Task: estimate the transition-state theory with Eckart tunneling on ωB97M-V//ωB97X-D3(BJ) result for the gas-phase ligand exchange WOCl4 + In(CH3)3 → WO(CH3)Cl3 + In(CH3)2Cl (remark: not checked against measurements; overstated, as the saddle lies below the reactants).
Answer: log10 of the rate constant in cm³ molecule⁻¹ s⁻¹ (100 °C, high-pressure limit) -13.8, log10 of the rate constant in cm³ molecule⁻¹ s⁻¹ (200 °C, high-pressure limit) -14.3, log10 of the rate constant in cm³ molecule⁻¹ s⁻¹ (300 °C, high-pressure limit) -14.5 and log10 of the rate constant in cm³ molecule⁻¹ s⁻¹ (400 °C, high-pressure limit) -14.7

Task: estimate the RPBE ΔSCF on r2SCAN+rVV10 geometries result for a surface W atom (bonded to H, O and 10 W; 1.1 Å below the adsorbate-free surface's top heavy atom) beside the adsorbed product of the step NH3 → NH2* + H* (NH3 dissociates at a bond to H) on W(110)-(2×1)-O (θ = 1/2, 3-fold hollow sites) (0.88 nm⁻² coverage) (remark: its lab check passed, but had no case like this; the product may have lower forms).
Answer: core-level W 4f7/2 binding energy (from the Fermi level, calibrated to one measured line) 31.56 eV and core-level W 4f7/2 binding-energy shift (relative to the substrate's own line) 0.17 eV

Q: What does RPBE ΔSCF on r2SCAN+rVV10 geometries give for a C atom (bonded to 3 H and In; one of 3 alike) of intact adsorbed InMe3 on adsorbate-free (111) surface of CoSi2 with Si/Co/Si as its top three atomic layers (0.91 nm⁻² coverage) (remark: not checked against measurements; at best metastable, as a reacted form is lower)?
A: The core-level C 1s binding-energy shift (relative to C bonded to 3 H and In in gaseous InMe3, after adding the adsorbate-free surface's work function) is -2.27 eV.

Task: estimate the r2SCAN on HSE06 geometries result for the yttrium-vacancy pair (Y(Ge)–Va(O)) in hexagonal GeO2 (charge 0, spin 1/2, about C1 symmetry, nucleus: Y with 6 O at 2.07 to 3.01 Å, part of the defect, 3.47 Å from the atom with the most spin) (remark: this charge is never the stable one).
Answer: net spin on the atom (in its Voronoi cell) 0.003 electrons